monoclinic InGaTe2 in P2_1/c / r2SCAN+rVV10 / formation energy -0.41 eV per atom